{"formula": "avogadrite (KBF₄)", "xc": "an optimally tuned hybrid (PBE-based)", "calculated smallest vertical gap minus fundamental gap at the optimally tuned hybrid level [eV]": 0.04, "tuned short-range Hartree–Fock exchange fraction [%]": 49.3, "Wannier function spread (tuning orbital) [Å²]": 1.20}
{"formula": "orthorhombic CsCuO", "sg": "Cmcm", "xc": "an optimally tuned hybrid (PBE-based, with a spin-orbit correction)", "calculated smallest vertical gap minus fundamental gap at the optimally tuned hybrid level [eV]": 0.08}
{"formula": "tetragonal Ca₄LaSbTe₄", "sg": "I4/m", "xc": "an optimally tuned hybrid (PBE-based, with a spin-orbit correction)", "calculated smallest vertical gap minus fundamental gap at the optimally tuned hybrid level [eV]": 0.26}
{"formula": "Ca₃Sc₂Si₃O₁₂ garnet", "xc": "an optimally tuned hybrid (PBE-based)", "calculated smallest vertical gap minus fundamental gap at the optimally tuned hybrid level [eV]": 0.00, "tuned short-range Hartree–Fock exchange fraction [%]": 32.9, "Wannier function spread (tuning orbital) [Å²]": 1.00}
{"formula": "SrAg2SiS4", "sg": "I-42m", "xc": "an optimally tuned hybrid (PBE-based, with a spin-orbit correction)", "calculated smallest vertical gap minus fundamental gap at the optimally tuned hybrid level [eV]": 0.59}
{"formula": "rhombohedral LiLuS₂", "sg": "R3̄m", "xc": "an optimally tuned hybrid (PBE-based, with a spin-orbit correction)", "calculated smallest vertical gap minus fundamental gap at the optimally tuned hybrid level [eV]": 1.29}
{"formula": "orthorhombic SrBiO₂Cl", "sg": "Cmcm", "xc": "an optimally tuned hybrid (PBE-based, with a spin-orbit correction)", "calculated smallest vertical gap minus fundamental gap at the optimally tuned hybrid level [eV]": 0.07}
{"formula": "monoclinic Cd₃TeO₆", "sg": "P2₁/c", "xc": "an optimally tuned hybrid (PBE-based, with a spin-orbit correction)", "calculated smallest vertical gap minus fundamental gap at the optimally tuned hybrid level [eV]": 0.00}
{"formula": "KAuS2", "sg": "P4/mbm", "xc": "an optimally tuned hybrid (PBE-based, with a spin-orbit correction)", "calculated smallest vertical gap minus fundamental gap at the optimally tuned hybrid level [eV]": 0.38}
{"formula": "Ba2TiO4", "sg": "Fddd", "xc": "an optimally tuned hybrid (PBE-based, with a spin-orbit correction)", "calculated smallest vertical gap minus fundamental gap at the optimally tuned hybrid level [eV]": 0.09}
{"formula": "rhombohedral Ca₄Mg₄Co₃H₁₉", "sg": "R3", "xc": "an optimally tuned hybrid (PBE-based)", "calculated smallest vertical gap minus fundamental gap at the optimally tuned hybrid level [eV]": 0.00, "tuned short-range Hartree–Fock exchange fraction [%]": 12.6, "Wannier function spread (tuning orbital) [Å²]": 4.22}
{"formula": "Cs2BiIO6", "sg": "Fm-3m", "xc": "an optimally tuned hybrid (PBE-based, with a spin-orbit correction)", "calculated smallest vertical gap minus fundamental gap at the optimally tuned hybrid level [eV]": 0.31}